Computed values

In-for-P substitution near the interface of Al2O3 with In-terminated InP(001), 4.7 Å into the InP from interface 2, the lower cation-terminated (001) face of InP against Al2O3, at a site bonded to 4 In
functional: r2SCAN
remark: one site in one model; a metastable level in HSE06; includes a wider rearrangement of the stack; not converged with the cell's size; the same calculation in HSE06 missed its lab check
transition level above valence band of InP (+3/+1): 0.18 eV